- Zr2Nb2C3 (space group R3m), neutral C vacancy (site 3 of 3), 28-atom cell: vdW-DF3-opt1 electronic DOS in a window of about ±0.4 eV centered on the Fermi energy 0.512 states/eV per atom
- N1 Sc2 Ti1 Zn1 (space group P4/mmm): DFT (r2SCAN) electronic DOS in a window of about ±0.4 eV centered on the Fermi energy 0.507 states/eV per atom
- Bi1 Rh1 S2 (space group R-3m), substitutional selenium on the sulfur site (Se_S), 1 in every 14 substituted: DFT (LDA) electronic DOS in a window of about ±0.4 eV centered on the Fermi energy 0.299 states/eV per atom
- Ru2 Si1 (space group Pnma), substitutional cobalt on the ruthenium site (Co_Ru) (site 2 of 2), 1 in every 16 substituted: DFT-PBEsol electronic DOS in a window of about ±0.4 eV centered on the Fermi energy 0.799 states/eV per atom
- In1 N2 Y3 (space group P6₃/mmc), substitutional titanium on the yttrium site (Ti_Y) (3-fold site), 1 in every 18 substituted: r2SCAN+SOC electronic DOS in a window of about ±0.4 eV centered on the Fermi energy 0.327 states/eV per atom
- Ag1 Mg3 Rh1 (space group Cmcm): hybrid DFT (HSE06) electronic DOS in a window of about ±0.4 eV centered on the Fermi energy 0.324 states/eV per atom
- Ni2 Pd1 S4 (space group I4₁/amd), substitutional zinc on the nickel site (Zn_Ni), 1 in every 8 substituted: DFT (r2SCAN) electronic DOS in a window of about ±0.4 eV centered on the Fermi energy 0.513 states/eV per atom
- Au3 Ba1 Ga2 (space group P6/mmm), substitutional platinum on the gold site (Pt_Au), 1 in every 18 substituted: r2SCAN+SOC electronic DOS in a window of about ±0.4 eV centered on the Fermi energy 0.409 states/eV per atom
- L12 TaCo3 (space group Pm-3m), W substituting for Ta, 25% W: hybrid DFT (HSE06) electronic DOS in a window of about ±0.4 eV centered on the Fermi energy 0.451 states/eV per atom
- Ba1 Ge3 (space group I4/mmm), neutral carbon interstitial (Cᵢ), periodic cell with 32 atoms: DFT-PBEsol electronic DOS in a window of about ±0.4 eV centered on the Fermi energy 0.383 states/eV per atom
- Al1 Lu1 Pt1 (space group Pnma), substitutional zirconium on the lutetium site (Zr_Lu), 1 in every 8 substituted: TM electronic DOS in a window of about ±0.4 eV centered on the Fermi energy 0.509 states/eV per atom
- C6 Ca1 (space group R-3m), substitutional lanthanum on the calcium site (La_Ca), 1 in every 8 substituted: r2SCAN+rVV10 electronic DOS in a window of about ±0.4 eV centered on the Fermi energy 0.196 states/eV per atom
- Cr1 Ga2 Nb6 (space group P31m): DFT-PBEsol electronic DOS in a window of about ±0.4 eV centered on the Fermi energy 0.810 states/eV per atom
- Ag2AuVS4 (space group I-42m), neutral V vacancy, 32-atom cell: DFT (r2SCAN) electronic DOS in a window of about ±0.4 eV centered on the Fermi energy 0.467 states/eV per atom
- O8 Rb1 (space group C2/m), neutral oxygen vacancy defect (Vac_O) (3-fold site), periodic cell with 36 atoms: HISS (remark: doubtful: the average over energy may be far from the value at the Fermi level itself, and can even change the other way) electronic DOS in a window of about ±0.4 eV centered on the Fermi energy 0.175 states/eV per atom
- La3Ga3Al8 (space group Immm), Pb substituting for Ga (12-fold site), 1 in 9: r2SCAN+SOC electronic DOS in a window of about ±0.4 eV centered on the Fermi energy 0.341 states/eV per atom
- Al9 Pd13 (space group P-3m1): SCAN+rVV10 electronic DOS in a window of about ±0.4 eV centered on the Fermi energy 0.299 states/eV per atom
- 2Ha-TaSe₂: rVV10 electronic DOS in a window of about ±0.4 eV centered on the Fermi energy 0.682 states/eV per atom
- Ga2 Ni1 Rh1 Sr1 (space group I-4m2), neutral strontium-on-rhodium antisite defect (Sr_Rh), periodic cell with 25 atoms: r2SCAN+SOC electronic DOS in a window of about ±0.4 eV centered on the Fermi energy 0.529 states/eV per atom
- Au6 Mg1 Pt1 (space group C2/m), neutral magnesium vacancy defect (Vac_Mg), periodic cell with 32 atoms: AM05 electronic DOS in a window of about ±0.4 eV centered on the Fermi energy 0.338 states/eV per atom
- Mn2Ru4SbAs (space group P4/mmm): DFT-PBEsol electronic DOS in a window of about ±0.4 eV centered on the Fermi energy 0.604 states/eV per atom, spin polarization near EF 76.32 %, max. atomic spin moment ms 3.516 μB, magnetocrystalline anisotropy per atom (positive favours an easy axis over an easy plane) 0.084 meV atom⁻¹, MAE density (easy axis if positive) 0.964 MJ/m³, local orbital moment on the most magnetic species 0.037 μB
- Ge1 La2 Rh3 (space group P6₃/mmc), substitutional aluminum on the germanium site (Al_Ge), 1 in every 6 substituted: vdW-DF2 electronic DOS in a window of about ±0.4 eV centered on the Fermi energy 0.659 states/eV per atom
- Cr2 Ta1 W1 (space group P4/mmm), substitutional hafnium on the tantalum site (Hf_Ta), doped with 12.5% hafnium: DFT (r2SCAN) electronic DOS in a window of about ±0.4 eV centered on the Fermi energy 0.651 states/eV per atom
- CdSn7O8 (space group Pmm2): hybrid DFT (HSE06) electronic DOS in a window of about ±0.4 eV centered on the Fermi energy 0.078 states/eV per atom